Simulation summary

[PBE0-D3(BJ) on r²SCAN+rVV10 geometries] organosilicate glass (SiCOH) with 25% of the bridging O atoms replaced by CH2 (Si32C16O48H32 supercell), reaction Si-O + H2S → Si-SH + H-O of one molecule with one Si-O bond, attack on Si bonded to 3 O and 1 C, cleaving one 1.64 Å bond to O that bridges 2 Si at 135°, site chosen for low TS energy (remark: the glass is a bond-switching model): computed zone-center band gap of the bare supercell before adding the molecule = 7.01 eV, computed E_g(Γ) of the cell in the reactant complex = 6.64 eV, computed Γ-point band gap of the cell at the transition state = 6.34 eV, computed supercell band gap at Γ in the product state = 7.03 eV
[PBE0-D3(BJ) on r²SCAN+rVV10 geometries] a-Si:H with 10 at.% H (H12Si108 model), reaction Si-H + NH3 → Si-NH2 + H2 of one molecule with one Si-H bond, one bond of length 1.51 Å picked for a low product, attacked Si linked to 1 H and 3 Si, leaving H linked to 1 Si (remark: a learned potential made the glass): computed zone-center band gap of the bare supercell before adding the molecule = 2.23 eV, computed E_g(Γ) of the cell in the reactant complex = 2.22 eV, computed supercell band gap at Γ in the product state = 2.23 eV
[PBE0-D3(BJ) on r²SCAN+rVV10 geometries] Zr2Al2O7 in non-crystalline form, reaction Zr-O + HBr → Zr-Br + H-O of one molecule with one Zr-O bond, at a representative 2.19 Å Zr–O bond, with the attacked Zr coordinated by 7 O, and the leaving O by 1 Al and 3 Zr at 101°, 105° and 114° to that bond (remark: a learned potential made the glass; the highest of 2 saddles; the attacked bond doesn't fully break): computed Γ-point band gap of the cell at the transition state = 5.56 eV
[PBE0-D3(BJ) on r²SCAN+rVV10 geometries] ZnSnO3 in non-crystalline form, reaction Zn-O + H2O → Zn-OH + H-O of one molecule with one Zn-O bond, one reaction site selected for a low transition state, bond length 2.01 Å, 4 O on the attacked Zn, 2 Sn and 1 Zn on the leaving O, angles to that bond at O of 98° and 132° (remark: a learned potential made the glass): computed zone-center band gap of the bare supercell before adding the molecule = 3.13 eV, computed E_g(Γ) of the cell in the reactant complex = 3.00 eV, computed Γ-point band gap of the cell at the transition state = 3.01 eV, computed supercell band gap at Γ in the product state = 3.01 eV
[PBE0-D3(BJ) on r²SCAN+rVV10 geometries] GeSe in non-crystalline form, reaction Ge-Ge + H2O → Ge-OH + H-Ge of one molecule with one Ge-Ge bond, attack on Ge bonded to 2 Se and 2 Ge at one representative 2.5 Å bond, displacing Ge bonded to 2 Se and 2 Ge at 92°, 99° and 144° to the breaking bond (remark: a learned potential made the glass): computed zone-center band gap of the bare supercell before adding the molecule = 1.97 eV, computed E_g(Γ) of the cell in the reactant complex = 1.94 eV, computed Γ-point band gap of the cell at the transition state = 2.05 eV, computed supercell band gap at Γ in the product state = 2.02 eV
[PBE0-D3(BJ) on r²SCAN+rVV10 geometries] Ta3N5 in non-crystalline form, reaction Ta-N + HBr → Ta-Br + H-N of one molecule with one Ta-N bond, one bond selected for low E_TS, r = 2 Å, CN(attacked Ta) = 5 N, CN(leaving N) = 3 Ta, θ(Ta–N–Ta) = 113° and 137° relative to the bond (remark: a learned potential made the glass): computed zone-center band gap of the bare supercell before adding the molecule = 3.08 eV